Computed values

| Formula | Space group | Case | Functional | Remark | Result |
|---|---|---|---|---|---|
| ferroelectric orthorhombic hafnium dioxide | - | F–F complex (F_O–F_O), charge -1, spin 1/2, on the O site with 3 Hf at a mean 2.10 Å and the O site with 4 Hf at a mean 2.18 Å, about C1 symmetry, nucleus: Hf with 6 O at 2.09 to 2.26 Å, 3.19 Å from the atom with the most spin | HSE | this charge is never the stable one; the electron may be partly the host's own | net spin on the atom (in its Voronoi cell) 0.185 electrons; net p spin on the atom (in its PAW sphere) 0.002 electrons; net d spin on the atom (in its PAW sphere) 0.137 electrons |
| ordered Hf₀.₅Zr₀.₅O₂ | Pc, #7 | Ti–Y complex (Ti_Hf–Y_Zr), polar orthorhombic phase, Hf and Zr in alternate (001) planes, charge 0, spin 1/2, about C1 symmetry, nucleus: Ti with 7 O at 1.93 to 2.29 Å, part of the defect, 2.03 Å from the atom with the most spin | r2SCAN on HSE06 geometries | a lower, rearranged state exists | net spin on the atom (in its Voronoi cell) -0.040 electrons |
| zinc-blende carborundum | - | N–vacancy complex (N_C–Vac_Si), 3C polytype, charge -1, spin 1, about C3v symmetry, nucleus: C with 4 Si at 1.88 to 1.91 Å, 2.97 Å from the atom with the most spin, mean of 6 alike | r2SCAN on HSE06 geometries | - | net spin on the atom (in its Voronoi cell) 0.032 electrons |